Simulation summary

Ba$_{3}$MgTe$_{2}$S$_{3}$ in P-62m, temperature: 600, bands: hse06, carriers: electrons, doping: 19 | perturbation theory (r2SCAN) | electronic permittivity, as AMSET was given it 7.1
In2GaN3 in Cmc21, (010) surface | r2SCAN+rVV10 | surface energy 1.8 J/m²